First-principles data

1. BaMg2Sb2 in I4/mmm: DFT (r2SCAN) density ρ 4.60 g cm⁻³, signed distance to the hull of all other phases (positive above) 43 meV per atom, atomisation energy per atom 3.04 eV per atom; vs measured: BaMg2Sb2 (Al2CaSi2 type, P-3m1): density = 4.47 g/cm³ (X-ray density)
2. cotunnite-type Br2Pb in Pnma: r²SCAN+rVV10 electron effective mass for density of states calculations 2.05 m₀, minimum directional electron effective mass 0.51 m₀, largest principal value of the conduction-band effective mass tensor 1.14 m₀, vertical energy gap from the conduction band edge to the next band up 0.04 eV, hole density-of-states effective mass 7.67 m₀, mh* along the lightest direction 1.28 m₀
3. orthorhombic ZnGeN2 in Pna21: DFT (r2SCAN) electron band mass 0.21 m₀
4. Ga3InS3Se in R3m: hybrid DFT (HSE06) calculated bandgap 1.97 eV
5. BiCsPd5S2 in Amm2: r²SCAN+rVV10 E_form -0.49 eV per atom
6. CdNa2Pb in F-43m: DFT (r2SCAN) density ρ 6.07 g cm⁻³, signed distance to the hull of all other phases (positive above) 7 meV per atom, atomisation energy per atom 1.74 eV per atom, density of states at the Fermi level 0.10 per eV per atom
7. cubic K2O3Sn2: DFT (r2SCAN) E_form -1.59 eV per atom
8. YbTl3 in Pm-3m: DFT (r2SCAN) average volume per atom 27.1 Å³ per atom
9. CoTe2 in R-3m: r²SCAN+rVV10 E_form -0.16 eV per atom; vs measured: CoTe2 (Pnnm): formation enthalpy = -19.5 kcal/mol (measured at 603-723 K, corrected to 298 K with estimated heat capacity change, emf cell)
10. NASICON-type O12P3Ti2Tl: r²SCAN+rVV10 calculated bandgap 3.10 eV
11. KNbS3 in Cmc21: DFT (r2SCAN) E_form -1.27 eV per atom
12. InOCl in Pmmn: r²SCAN, of the electrons alone linear birefringence 0.130, RI 1.857
13. GaGe3Ir2 in P-4m2: PBEsol with the coupling to phonons Sommerfeld coefficient 20.49 mJ/(mol K²)
14. cotunnite-type Cl2Sn: r²SCAN+rVV10 E_form -1.22 eV per atom; vs measured: formation enthalpy = -1.14 eV/atom (298 K)
15. Li2NaPd3 in R3m: DFT (r2SCAN) E_form -0.28 eV per atom
16. AsBaPt in P63/mmc: DFT-PBEsol ω_log 8.5 meV, λL (clean limit) 63 nm, ξ_clean 50 nm, superconducting gap anisotropy on the Fermi surface 51 %, λep⟨(ħω)²⟩ 103 meV²